DFT-r2SCAN gives an In atom (neighbours O at 2.12, 2.14, 2.16, 2.17, 2.19 and 2.28 Å; nearest metal In at 3.13 Å; 2.7 Å from the defect) at interstitial H (charge +1; as a hydroxyl; nearest metals In at 2.6 Å, In at 2.7 Å, In at 2.7 Å, In at 2.8 Å and In at 2.8 Å) in non-crystalline In-Zn oxide of metal composition In:Zn = 5:1 (remark: such values missed their lab check, which had only other elements; a learned potential made the glass) a ¹¹⁵In C_Q of -110 MHz and an asymmetry parameter η of the electric field gradient tensor of 0.79.

DFT-r2SCAN gives an In atom (bonded to 5 O; 2.56 Å from the defect) at interstitial H (charge +1; as a hydroxyl; nearest metals In at 2.5 Å, In at 2.6 Å, In at 2.7 Å, Ga at 2.7 Å and Zn at 3.0 Å) in a-InGaZnO (In:Ga:Zn = 5:1:6) (remark: such values missed their lab check, which had only other elements; a learned potential made the glass) a ¹¹⁵In C_Q of 168 MHz and an asymmetry parameter η of the electric field gradient tensor of 0.77.

HSE06 on r²SCAN geometries gives an In atom (bonded to 5 O at 2.06 to 2.22 Å) in amorphous In-Zn oxide (In:Zn = 2:1) (defect-free, quenched sample 8) (remark: such values missed their lab check, which had only other elements; a learned potential made the glass) a ¹¹⁵In C_Q of 237 MHz.

DFT-r2SCAN gives an In atom (bonded to 6 O; to 7 O without the defect; 2.61 Å from the defect) at an O vacancy (charge 0; the missing O was bonded to 3 In and 1 Zn; nearest metals In at 1.9 Å, In at 2.2 Å, Zn at 2.5 Å, In at 2.6 Å and Ga at 3.2 Å) in a-InGaZnO (In:Ga:Zn = 4:1:1) (remark: such values missed their lab check, which had only other elements; a learned potential made the glass; the sign means little, as η is near 1) a ¹¹⁵In C_Q of -216 MHz and an asymmetry parameter η of the electric field gradient tensor of 0.91.

DFT-r2SCAN predicts that an In atom (with a share of the trapped electrons; neighbours O at 2.12, 2.19, 2.21, 2.27 and 2.34 Å; nearest metal In at 2.93 Å; 2.08 Å from the defect) at an O vacancy (charge 0; the missing O was bonded to 3 In and 1 Zn; nearest metals In at 2.0 Å, In at 2.1 Å, Zn at 2.5 Å, In at 2.7 Å and Zn at 2.9 Å) in amorphous In-Ga-Zn oxide (In:Ga:Zn = 3:1:1) (remark: such values missed their lab check, which had only other elements; a learned potential made the glass; it may ionize in a larger cell) has a ¹¹⁵In C_Q of -139 MHz and an asymmetry parameter η of the electric field gradient tensor of 0.13.

HSE06 on r²SCAN geometries predicts that an In atom (bonded to 5 O; 3.50 Å from the defect) at an O vacancy with one H 2.5 Å away (charge -1; as H on metal; the missing O was bonded to 2 In and 1 Ga; the metals nearest to the vacant site are In at 1.4 Å, Ga at 1.6 Å, In at 2.2 Å, In at 3.2 Å and In at 3.5 Å) in amorphous In-Ga-Zn oxide (In:Ga:Zn = 10:1:1) (remark: such values missed their lab check, which had only other elements; a learned potential made the glass; metals trap two of the electrons, and in HSE06 such forms are almost never as stable as charge +1) has a ¹¹⁵In C_Q of -227 MHz.

DFT-r2SCAN gives an In atom (bonded to 6 O; 3.44 Å from the defect) at interstitial H (charge +1; as a hydroxyl; nearest metals In at 2.4 Å, In at 2.4 Å, In at 3.0 Å, Ga at 3.1 Å and Ga at 3.1 Å) in non-crystalline In-Ga oxide of metal composition In:Ga = 2:1 (remark: such values missed their lab check, which had only other elements; a learned potential made the glass) a ¹¹⁵In C_Q of 147 MHz and an asymmetry parameter η of the electric field gradient tensor of 0.28.

LAK on r²SCAN geometries predicts that an In atom (bonded to 6 O; 2.50 Å from the defect) at interstitial H (charge +1; as a hydroxyl; nearest metals Zn at 2.4 Å, In at 2.5 Å, Zn at 2.5 Å, Ga at 2.6 Å and Zn at 2.7 Å) in a-InGaZnO (In:Ga:Zn = 3:2:1) (remark: such values missed their lab check, which had only other elements; a learned potential made the glass) has a ¹¹⁵In C_Q of -78 MHz.

LAK on r²SCAN geometries predicts that an In atom (with a share of the trapped electrons; neighbours O at 2.08, 2.19 and 2.26 Å; nearest metal Zn at 2.62 Å; 3.16 Å from the defect) at interstitial H (charge -1; as a hydroxyl; nearest metals Zn at 2.4 Å, Zn at 2.5 Å, Zn at 2.5 Å, Zn at 2.5 Å and In at 3.1 Å) in non-crystalline In-Zn oxide of metal composition In:Zn = 1:2 (remark: such values missed their lab check, which had only other elements; a learned potential made the glass; it may ionize in a larger cell; metals trap two of the electrons, and in HSE06 such forms are almost never as stable as charge +1; includes a lasting rearrangement of the glass) has a ¹¹⁵In C_Q of -451 MHz and an asymmetry parameter η of the electric field gradient tensor of 0.44.

DFT-r2SCAN predicts that an In atom (bonded to 5 O and 1 H; to 6 O without the defect; 2.22 Å from the defect) at an O vacancy holding two H (charge 0; as two H on metals; the missing O was bonded to 3 In and 1 Zn; nearest metals In at 2.0 Å, Zn at 2.1 Å, In at 2.2 Å, In at 2.3 Å and Zn at 3.6 Å) in a-InGaZnO (In:Ga:Zn = 2:1:2) (remark: such values missed their lab check, which had only other elements; a learned potential made the glass) has a ¹¹⁵In C_Q of 187 MHz and an asymmetry parameter η of the electric field gradient tensor of 0.37.

LAK on r²SCAN geometries gives an In atom (bonded to 5 O; to 4 O without the defect; 3.96 Å from the defect) at an O vacancy with one H 4.6 Å away (charge +1; as H on metal; the missing O was bonded to 1 In and 3 Zn; the metals nearest to the vacant site are Zn at 1.9 Å, Zn at 2.3 Å, In at 2.6 Å, Zn at 2.9 Å and Ga at 3.2 Å) in amorphous InGaZnO4 (cooled at 270 K/ps) (remark: such values missed their lab check, which had only other elements; a learned potential made the glass; includes a lasting rearrangement of the glass) a ¹¹⁵In C_Q of -315 MHz.

DFT-r2SCAN predicts that an In atom (bonded to 5 O; 3.87 Å from the defect) at interstitial H (charge -1; as H on metal; nearest metals Ga at 1.7 Å, In at 2.0 Å, Ga at 2.6 Å, In at 3.6 Å and Ga at 3.7 Å) in non-crystalline In-Ga oxide of metal composition In:Ga = 3:1 (remark: such values missed their lab check, which had only other elements; a learned potential made the glass; usually not the lowest form at this charge; the sign means little, as η is near 1) has a ¹¹⁵In C_Q of 106 MHz and an asymmetry parameter η of the electric field gradient tensor of 0.91.

LAK on r²SCAN geometries gives an In atom (bonded to 5 O; 3.27 Å from the defect) at an O vacancy holding one H (charge -1; as H on metal; the missing O was bonded to 3 In and 1 Ga; nearest metals Ga at 1.7 Å, In at 2.0 Å, In at 2.4 Å, In at 2.7 Å and In at 2.9 Å) in non-crystalline In-Ga oxide of metal composition In:Ga = 1:1 (remark: such values missed their lab check, which had only other elements; a learned potential made the glass; the structure isn't a minimum in HSE06; it may ionize in a larger cell; metals trap two of the electrons, and in HSE06 such forms are almost never as stable as charge +1; the sign means little, as η is near 1) a ¹¹⁵In C_Q of 189 MHz.